## Nb₈CN₄ [P4/mmm], Cl_{C} center, 1 out of 4
HSE06 results
N(E) within ~0.4 eV of EF: 0.470 states/eV per atom

## NaAcPb₂S₄ (sodium actinium lead sulfide) [I4/mmm], (1 0 0) slab, 5.9 Å slab
HSEsol results
theoretical band-gap energy: 2.60 eV

## Co₃Ni₃Cu intermetallic [P6₃/m], Zn_{Ni} center, 1 out of 12
PBEsol results
N(E) within ~0.4 eV of EF: 1.122 states/eV per atom
spin polarization near EF: -65.76 %
total spin moment ms of the cell: 25.98 Bohr magnetons
maximum atom-resolved spin moment: 1.706 Bohr magnetons

## rhombohedral double perovskite Ba₂BiSbO₆, Y_{Ba} center, 1 out of 8
HSE06 results
theoretical largest spacing between adjacent energy levels near the Fermi level: 2.494 eV
theoretical occupied-unoccupied gap: 0.000 eV

## PbSn₄Se₅ (lead tin selenide) [C2/m], neutral Pb_{Se} center (next to 2 Pb and 4 Sn), 30 atoms per supercell, pure elements as reference
PBEsol results
defect formation enthalpy ΔHf: 2.19 eV

## Y₆GaBi₂ intermetallic [P6̄2m]
LDA results
N(E) within ~0.4 eV of EF: 1.412 states/eV per atom

## La₂Fe₂O₃S₂(1 0 0) surface [I4/mmm], 5.9 Å slab
PBEsol results
mean nearest-neighbour (NN) spacing: 2.182 angstrom
separation of the film's two opposite outermost atomic planes: 4.192 angstrom
shortest nearest-neighbor distance: 1.883 angstrom

## Ga₂AlPSb₂ [P1], neutral Al_{Ga} center (site 3 of 4), 36-atom simulation cell
PBEsol results
mean outward displacement of first-shell atoms from the defect site: 0.004 angstrom
max. displacement of host atoms: 0.015 angstrom

## AlTa2W5 [Pm]
RPA@r²SCAN results
enthalpy of formation: 0.00 eV atom⁻¹

## Sc5RhGa4 [P4/mmm], (110) surface, 7.0 Å film
r²SCAN+SOC results
N(E) within ~0.2 eV of EF: 0.927 states/eV per atom

## ZrPtZnIn [F-43m]
PBEsol results
C44: 67.73 GPa
Poisson's ratio from the Hill-averaged bulk and shear moduli: 0.381
longitudinal wave velocity of the polycrystalline aggregate: 4.189 km/s
vt (polycrystal): 1.835 km/s
Debye temperature from elastic wave velocities: 237.5 K

## Ca6Sn2O [P-3m1]
OFR2 results
remark: doubtful: it includes the strain energy of another functional's geometry
enthalpy of formation: -1.12 eV atom⁻¹

## TiAu₂ intermetallic [I4/mmm], Mg_{Ti} center, 20% Mg doping
WC results
N(E) within ~0.4 eV of EF: 0.530 states/eV per atom
total spin moment ms of the cell: 0.000 Bohr magnetons
maximum atom-resolved spin moment: 0.000 Bohr magnetons

## Mg₂BiN (magnesium bismuth nitride) [R3̄m], (112̄0) slab, 6.6 Å slab
HSE06 results
theoretical Eg^dir: 0.513 eV

## Pt₅PdCo₅Ni intermetallic [Cm]
r2SCAN results
remark: doubtful: the cells may be in different spin or electronic states, so their differences needn't come from the stated change
density: 14.88 g/cc
mean nearest-neighbour (NN) spacing: 2.615 angstrom
cell length a: 13.54 angstrom
lattice parameter b: 3.834 angstrom
unit-cell parameter c: 7.339 angstrom

## Cs₂LiAgBr₄ (cesium lithium silver bromide) [P4mm]
rVV10 results
enthalpy of formation: -1.63 eV atom⁻¹